DFT results

According to hybrid DFT (HSE06), the (010) facet of orthorhombic Y2Ni2Sn (No. 71) (5.6 Å thick layer) has a density of states within about 0.2 eV of the Fermi energy of 0.415 states/eV per atom.

At the r²SCAN+rVV10 level, a molybdenum substitutional on iron in hexagonal MnFe (No. 187) (sublattice concentration 1/18) shows a density of states within about 0.4 eV of the Fermi energy of 1.147 states/eV per atom.

According to MS1, trigonal Ba3AsPO2Se6 (No. 156) (remark: doubtful) has a CBM effective mass of 0.37 m0.

According to DFT (r2SCAN), Pb2CdSe3 (Immm) has a Hill-averaged shear modulus GH of 24.59 GPa, an isotropic Young's modulus in the Voigt–Reuss–Hill (VRH) scheme of 64.24 GPa, a Hill-averaged Poisson ratio of 0.306, a vL (polycrystal) of 3.373 km/s, a transverse wave speed cT in a polycrystalline solid of 1.782 km/s and a ΘD (elastic) of 197.0 K.

At the HSEsol level, the (110) surface of Y3Au2Zn (P4/mmm) (10.1 Å film) (remark: doubtful: it includes the strain energy of another functional's geometry) shows an E_surf of 1.16 J m⁻².

At the DFT (r2SCAN) level, a titanium substitutional on aluminum in A15 V3Al (sublattice concentration 1/8) (remark: doubtful) shows a substitution energy of 0.89 eV.

At the rVV10 level, Bi substituting for Te (site 2 of 7) in Ti2Mo2SeTe7 (P3m1) (1 in 21) shows a density of states within about 0.4 eV of the Fermi energy of 0.501 states/eV per atom.

At the rev-vdW-DF2 level, a neutral Sc vacancy in L12 ScAl3 (Pm-3m) (32-atom cell) shows a density of states within about 0.4 eV of the Fermi energy of 0.350 states/eV per atom.

At the DFT (PBEsol) level, a neutral O vacancy (4-fold site) in RbFeS2O8 (P-3) (36-atom cell) (remark: not the ground state) shows a M_tot per cell of 15 μ_B and a largest local magnetic moment (spin contribution) of 3.920 μ_B.

At the TPSS level, neutral interstitial chlorine in tetragonal YbBi2O4Cl (No. 123) (supercell of 32 atoms) (remark: doubtful: the average over energy may be far from the value at the Fermi level itself, and can even change the other way) shows a density of states within about 0.4 eV of the Fermi energy of 0.385 states/eV per atom.

According to MACE-MPA-0 (machine-learned potential), triclinic La4YAl3O12 (No. 2) has an enthalpy of formation of -3.44 eV/atom.

At the DFT (PBEsol) level, SnPt3Te8 (P-3m1) shows a density of states within about 0.4 eV of the Fermi energy of 0.341 states/eV per atom and an alloy formation enthalpy from the P-3m1 parent compounds PtTe2 and SnTe2 of -0.461 meV atom⁻¹.

At the r²SCAN+rVV10 level, a neutral selenium-on-molybdenum antisite (next to 4 Se and 2 Te) in monoclinic WMo3Se7Te (No. 6) (24-atom supercell, referenced to the pure elements) shows a ΔEf of 4.84 eV.

According to PET-OMAD-S (machine-learned potential), monoclinic ordered Cd0.6Zn0.4Te (No. 8) has an enthalpy of formation of -0.38 eV/atom.

According to DFT (PBEsol), the (11-20) facet of trigonal Sr2Ag6In (No. 164) (12.3 Å thick layer) has an E_surf of 0.84 J m⁻².

According to hybrid DFT (HSE06), a neutral platinum-on-silicon antisite in orthorhombic Ti5Pt5Ge3Si2 (No. 44) (30-atom supercell, referenced to the pure elements) (remark: doubtful: it includes the strain energy of another functional's geometry) has a ΔEf of 2.85 eV.